Crystal  Symmetry  System  Theory  Remark  Result
bare Al(111) surface  -  ordered monolayer of the sulfonic acid C4H10O3S (R-SO3H → RSO3* + ½ H2, R = butyl), 4.15 molecules/nm², 2 per cell  rev-vdW-DF2  this kind of calculation missed its lab check  film thickness from the topmost atom of the uncoated substrate to the topmost atom of the monolayer, ignoring hydrogen 7.2 angstrom
bond scission of adsorbed CHCHCCHO that gives CHCHCCO* and H* on rhodium (100)  -  -  rev-vdW-DF2  this method missed its lab check  forward activation barrier from the adsorbed reactant 0.76 eV
AlN  -  $\mathrm{Zr_{Al}}$–$\mathrm{Zr_{Al}}$ pair, charge -1, spin 1/2, about Cs symmetry, nucleus: Zr with 5 N at 2.11 to 2.62 Å, part of the defect and with the most spin  HSE  not checked against measurements  C$_{Q}$(⁹¹Zr) 30.6 MHz; quadrupole asymmetry parameter 0.81
V_O + 2H defect close to the Al$_{2}$O$_{3}$/GaN(0001) interface  -  depth 0.8 Å in a-Al$_{2}$O$_{3}$ from interface 1 with the Ga face (0001) of GaN  HISS  one site in one model; a lower structure may be missing; not checked against measurements  energy released on binding 2 free H atoms at constant charge +2 5.24 eV; dissociation energy into 2 free H atoms, Fermi level at midgap of GaN 5.24 eV
bare Cu2O(111)  -  C atom (bonded to 3 H and O) of intact adsorbed MeOH, coverage 0.81 per nm²  HSE06 ΔSCF on r2SCAN+rVV10 geometries  not checked against measurements; another termination may be more stable; the surface is metastable, as it has a lower form; includes a rearrangement of the slab; less sure, as electrons probably drifted into a level that the hole pulls down  C 1s XPS chemical shift from C bound to 3 H and one O in gaseous methanol -0.40 eV
amorphous SiO$_{2}$ surface with 1.4 free OH/nm²  -  etch step (*O)3Si(OH) + H2O(g) + H2O(g) → (*O)2Si(OH)2 + *OH + H2O(g) (H2O breaking the Si-O back bond, with a second H2O as the proton's relay), reacting Si initially has O nearest neighbors at 1.62, 1.64, 1.64 and 1.66 Å and loses its bond to the one at 1.66 Å, 1.45 nm² cell  transition-state theory on HSE06-D3(BJ)//r2SCAN+rVV10  r2SCAN+rVV10 missed its lab check on barriers; a higher saddle may lie on the way; one patch of a glass that a learned potential made; one site of one small amorphous model; the barrier may be largely the molecule's release from another site; the surface is metastable, as it has a lower form  log10 of the elementary-step rate constant in s⁻¹ from the adsorbed state at T = 25 °C -13.4; log10 of the elementary-step rate constant in s⁻¹ from the adsorbed state at T = 250 °C -2.0; log10 of the elementary-step rate constant in s⁻¹ from the adsorbed state at T = 600 °C 4.1
monoclinic ZrO2  P21/c  Zn on Zr's site, net spin 0 μB at charge 0 and 1 μB at charge -1  HSE  one charge is never the lowest (negative U)  configuration-coordinate difference ΔQ between the q = 0 and q = -1 equilibrium geometries 4.03 amu^½ Å; maximum atomic displacement between charge states 0 and -1 0.71 angstrom
non-crystalline In–Ga–Zn oxide with [In]:[Ga]:[Zn] = 1:3:6  -  Zn atom (neighbours O at 1.97, 1.98, 2.07, 2.23 and 2.29 Å; nearest metal Zn at 2.88 Å; 2.5 Å from the defect) at interstitial H (charge +1; as a hydroxyl; nearest metals Zn at 2.3 Å, Zn at 2.4 Å, Zn at 2.5 Å, Ga at 2.8 Å and Zn at 2.8 Å)  HSE06 on r2SCAN geometries  such values missed their lab check; a learned potential made the glass  C_Q(⁶⁷Zn) -27.0 MHz; η (EFG) 0.15
Pca2₁ Hf$_{0.75}$Zr$_{0.25}$O$_{2}$ with 6.25% Al on cation sites, compensated by vacancies on 1.56% of O sites  -  fully relaxed, one Hf$_{23}$Zr$_{7}$Al$_{2}$O$_{63}$ SQS, uniform switching through the tetragonal P4_2/nmc structure  GGA-PBEsol  not checked against measurements; the tetragonal structure is distorted  polarization switching barrier 51.3 meV per formula unit; E$_{reversed}$ − E$_{initial}$ (dopants fixed in place) 33.3 meV per formula unit; switched charge density along c divided by two (P$_{s}$) 45.0 μC cm⁻²
germanium diffusion along the (11-22)[1-100] symmetric tilt grain boundary in hexagonal close-packed ruthenium  -  -  RPBE  the same calculation in r2SCAN missed its lab check  Ge–V pair migration energy along [1-100] (Ru sites) 1.85 eV; Ge–V pair migration energy along [11-2-3] (Ru sites) 1.54 eV
an adlayer of CN on Ir(100)  -  1.19 nm² cell  RPBE//rev-vdW-DF2  lies above a mixture of thinner and denser layers in rev-vdW-DF2  adsorbate formation energy, averaged over all adsorbates at 10.9/nm², with respect to CH$_{4}$(g), NH$_{3}$(g) and H$_{2}$(g) 3.27 eV
HfZrO4  Pc  Sc on Hf's site next to interstitial H, net spin 1 μB at charge +1 and 0 μB at charge 0, in a metastable form at charge +1  HISS  the host also self-traps holes; such values missed their lab check  vertical valence-band-to-defect transition energy, initial charge +1 2.47 eV
reaction SiH3N(CH3)2* → N(CH3)2* + SiH3* on Ru/Si-terminated CsCl-type RuSi(110) precovered with 3.1 PF3 per nm²  -  A = 0.97 nm²  RPBE//rev-vdW-DF2  the surface itself rearranges; no saddle was found on the path  top of the proposed energy profile, referenced to the adsorbed reactant 1.37 eV; E$_{max}$ of the proposed path vs. gas-phase reactant 1.21 eV; difference in the proposed energy profile's maximum, precovered minus clean surface, with the gas phase as energy zero 0.98 eV
GaInZnO$_{4}$  R3m  $\mathrm{Ag_{Zn}}$, ordered host, defect charge +1, defect density 1E20/cm³, carrier scattering of phonons omitted, direction-averaged  r2SCAN + T-matrix and Boltzmann transport  this method missed its lab check on dopants that give free carriers; the real, disordered material conducts heat much less well  phonon thermal conductivity at 300 K with the defect's mass mismatch but unchanged force constants 22.2 W/m-K
a-In-Ga-O (cation ratio In:Ga = 1:5)  -  O atom (neighbours Ga at 1.85 Å (which has 5 O), Ga at 1.88 Å (5 O), Ga at 1.94 Å (4 O); 2.62 Å from the defect) at an O vacancy (charge 0; the missing O was bonded to 3 Ga; nearest metals Ga at 1.5 Å, Ga at 1.6 Å, Ga at 2.1 Å, Ga at 3.3 Å and Ga at 3.4 Å)  HSE06 ΔSCF on r2SCAN geometries  not checked against measurements; a learned potential made the glass  E$_{B}$(O 1s) − ⟨E$_{B}$(O 1s, defect-free film)⟩ 0.36 eV
rutile GeO2 (P42/mnm) with Nb on 6.25% of the Ge sites (2.2×10²¹ cm⁻³)  -  periodic array of neutral dopants, at the undoped r2SCAN lattice, no spin-orbit coupling  r²SCAN  not checked against measurements; other states lie between the host-like edges  calculated lowest unoccupied minus highest occupied band energy in the doped supercell over the k-point set 0.234 eV
sapphire (Al$_{2}$O$_{3}$)  -  $\mathrm{Ga_{Al}}$–$\mathrm{O_{i}}$ pair, charge -1, spin 1/2, about C1 symmetry, nucleus: O with 3 Al at 1.85 to 1.98 Å and 1 O at 1.86 Å, part of the defect and with the most spin  DD-PBE0 on HSE06 geometries  this charge is never the stable one  ¹⁷O isotropic hyperfine coupling constant -63.8 MHz; A$_{dip}$(¹⁷O) (A∥ = A$_{iso}$ + 2A_dip) -88.3 MHz; ¹⁷O NQCC -6.21 MHz; net spin within the atom's Voronoi cell 0.493 electrons
W  Pm-3n  interstitial Rh ($\mathrm{Rh_{i}}$) diffusion  r²SCAN  -  Q$_{B}$(Rh, TS) from Bader charge analysis -1.13 e; μ(Rh) at the transition state 0 μB; saddle-point relaxation volume 21.1 Å³; shortest Rh–W separation in the transition-state geometry 2.18 angstrom
H⁺ release from aqueous [Cd(C$_{6}$H$_{5}$O$_{2}$)(H$_{2}$O)$_{4}$]⁺ with elimination of H$_{2}$O to form dissolved [Cd(C$_{6}$H$_{4}$O$_{2}$)(H$_{2}$O)$_{3}$]  -  ligand, in any protonation state: catecholate  DLPNO-CCSD(T)/CBS//B3LYP-D4 plus ωB97M-V/SMD solvation with no outer waters and a literature proton hydration energy  the same calculation in ωB97M-V/SMD missed its lab check; the method's mean absolute error on like measurements is 4.4 log units  acidity constant pK_a at 25 °C 8.2
non-crystalline In–Ga–Zn oxide with [In]:[Ga]:[Zn] = 1:3:2  -  Zn atom (bonded to 4 O; 3.66 Å from the defect) at an O vacancy holding one H (charge -1; as H on metal; the missing O was bonded to 2 Ga and 1 Zn; nearest metals Ga at 1.5 Å, Ga at 1.6 Å, Zn at 2.0 Å, Ga at 3.5 Å and Zn at 3.5 Å)  LAK on r2SCAN geometries  such values missed their lab check; a learned potential made the glass; metals trap two of the electrons, and in HSE06 such forms are almost never as stable as charge +1  C_Q(⁶⁷Zn) -26.2 MHz
short-circuited Mo(110)/ZrO$_{2}$(001)/Mo(110) capacitor with a polar Pca2_1 film  -  8 cation planes thick, bcc Mo strained to fit the film, abrupt single-domain model, polarization counted from cubic fluorite, with 1/2 O added and 1/2 H added for each outermost cation at its top interface  TASK on r2SCAN+rVV10 geometries  not checked against measurements  Φ$_{Bn}$(P↑) − Φ$_{Bn}$(P↓), averaged over both interfaces 0.05 eV
bilayer H-WTe$_{2}$ with 3R-type AbA BcB stacking  -  stacking notation starts at the bottom, capitals mark anions  rev-vdW-DF2  not checked against measurements  Δφ (electrostatic potential in vacuum, above minus below) -56.3 mV; interlayer shear mode (SM) frequency for rigid layers 14.1 1/cm; layer-breathing phonon frequency with the layers treated as rigid 22.0 1/cm; VB1–VB2 splitting at K 71 meV; change in average atomic-site electrostatic potential from the bottom layer to the top layer -53.8 mV
hexagonal La$_{2}$O$_{3}$  P-3m1  $\mathrm{Si_{La}}$–$\mathrm{Si_{La}}$ pair, charge 0, atom: Si with 4 O at 1.64 to 1.67 Å, part of the defect  r2SCAN ΔSCF  such values missed their lab check; the frozen core may make Si's shifts 10 to 20% too large  Si 2p core-level shift with respect to Si_La in the +1 charge state -0.38 eV; Si 2p initial-state CLS vs. Si_La (q = +1) -0.37 eV; core-hole screening contribution to the Si 2p binding-energy shift with respect to substitutional Si_La with charge +1 -0.01 eV
wet-etch reaction in which aqueous NH$_{2}$O⁻ breaks the Ge-Ge bond of germanium modeled as a Ge(GeH$_{3}$)$_{3}$-GeH$_{3}$ cluster  -  extra explicit H2O: 3, etchant: 1 mol/L, pathway: direct, no adduct  ωB97M-V/SMD//B3LYP-D4  this method missed its lab check  electronic energy of the pre-reaction complex with respect to the separated reactants -32.5 kJ mol⁻¹; electronic energy of the intermediate (bond cleaved, new group on the center) relative to the separated reactants 28.4 kJ mol⁻¹; ΔE$_{elec}$ of the H-transfer transition state TS2 vs. separated reactants 86.1 kJ mol⁻¹; ΔE$_{el}$(separated reactants → product complex) 6.4 kJ mol⁻¹
amorphous In-Zn oxide (In:Zn = 1:5)  -  O atom (of a hydroxyl; neighbours Zn at 1.99 Å (which has 4 O), Zn at 2.04 Å (4 O), Zn at 2.10 Å (5 O); H at 0.966 Å; 0.97 Å from the defect) at interstitial H (charge +1; as a hydroxyl; nearest metals Zn at 2.3 Å, Zn at 2.4 Å, Zn at 2.4 Å, Zn at 2.5 Å and Zn at 2.9 Å), 1 eV broadening, energy scale calibrated to ZnO's measured peak  r2SCAN with a full core hole  such values missed their lab check; a learned potential made the glass; includes a lasting rearrangement of the glass  O K-edge onset energy (σ = 0.25 Mb) 533.33 eV; O K-edge XAS intensity-weighted average energy (IWAE, 528–548 eV) 539.59 eV; O K-edge XANES peak energy (peak 1 of 5) 535.5 eV; absorption peak position E$_{peak}$ at the O K edge (peak 2 of 5) 538.5 eV; O K-edge XANES peak position (peak 3 of 5) 540.1 eV; energy position of peak 4 of 5 in the O K-edge X-ray absorption near-edge structure 542.9 eV
Cu  Fm-3m  ordered alloy with In substituting for 1 of 16 Cu atoms, neutral Im-3m Cu$_{15}$In cell  r²SCAN  -  average cell edge a reduced to the host unit cell 3.636 angstrom
reaction Al(C2H5)2(Cp)* → Al(C2H5)(Cp)* + C2H5* on Al-terminated NiAl(100)  -  -  harmonic transition-state theory on rev-vdW-DF2  this method missed its lab check on barriers; an adsorbate's ring lies on the surface, and has nearly left its metal  log₁₀ of the forward rate constant k$_{f}$ (s⁻¹) at 200 °C 8.6; log₁₀ of the forward rate constant k$_{f}$ (s⁻¹) at 300 °C 9.3; log₁₀ of the forward rate constant k$_{f}$ (s⁻¹) at 400 °C 9.9; 300 °C reverse rate constant per site at unit coverages, log10(k/s⁻¹) 5.6
clean Ni(111) surface  -  surface Ni atom (bonded to 9 Ni, and to Ti of the adsorbate; level with the adsorbate-free surface's top heavy atom; one of 2 alike) beside the adsorbed product of the step Ti(NMe2)4 → Ti(NMe2)3* + NMe2*, at a coverage of 1.20/nm²  r2SCAN+rVV10  the product may have lower forms  length of the shortest nickel–nickel bond 2.41 angstrom; d$_{max}$(Ni–Ni) 2.50 angstrom; Ni–Ti bond length to the adsorbate 3.04 angstrom
V_As near the Al$_{2}$O$_{3}$/In$_{0.5}$Ga$_{0.5}$As(110) interface  -  IF 1, upper (110) In$_{0.5}$Ga$_{0.5}$As face against Al$_{2}$O$_{3}$, depth 3.1 Å in In$_{0.5}$Ga$_{0.5}$As, NN: 2 Ga, 2 In  TASK  one site in one model; one charge is only metastable; the same calculation in HSE06 missed its lab check  defect transition level (+3/+2) above E$_{V}$ of In$_{0.5}$Ga$_{0.5}$As -0.09 eV
an extra In atom in amorphous Ru70Ta30  -  relaxed from the largest voids, mean over sites  PBEsol on r2SCAN geometries  not checked against measurements; a learned potential made the glass  solution energy with bulk indium as the reference state 0.56 eV
non-crystalline In–Ga–Zn oxide with [In]:[Ga]:[Zn] = 5:1:6  -  O atom (bonded to 1 In, 1 Ga and 2 Zn; 2.90 Å from the defect) at interstitial H (charge -1; as a hydroxyl; nearest metals Zn at 2.4 Å, Zn at 2.4 Å, Zn at 2.4 Å, Ga at 2.6 Å and In at 2.7 Å)  r²SCAN  such values missed their lab check; a learned potential made the glass; it may ionize in a larger cell; metals trap two of the electrons, and in HSE06 such forms are almost never as stable as charge +1; includes a lasting rearrangement of the glass  NQCC C_Q for ¹⁷O 2.64 MHz; η (EFG) 0.40
β-Si$_{3}$N$_{4}$(0001) surface with 6.0 NH$_{2}$ and 6.0 NH groups per nm²  -  etch step (*N)2(*NH)SiF + HF(g) → (*N)2SiF2···*NH2 (HF adding across the Si-N back bond (to *NH), with a neighbouring group of the surface as the proton's relay), cell area 1.50 nm²  ωB97M-V//r2SCAN+rVV10  not checked against measurements  adsorption energy E$_{ads}$ prior to reaction, with negative values for exothermic adsorption -0.66 eV